Simulation summary

Formula, Symmetry, System, Theory, Remark, Ionization potential [eV]
Cs2ZnSi, Cmcm, "(010) surface, 15.5 Å film", DFT-PBEsol, -, 0.58
hexagonal Ho2O3, -, "(0001) slab, slab thickness = 11.5 Å", PBEsol+U, not the ground state, 6.29